* FeB-type titanium monosilicide, (100) facet, 6.5-Å-thick slab: DFT-PBEsol electron work function 3.03 eV